K2Pd3Se4 (Fddd)
functional: r²SCAN+rVV10
Pd RMS displacement per axis at 298 K: 0.123 Å
Se RMS displacement per axis at 298 K: 0.131 Å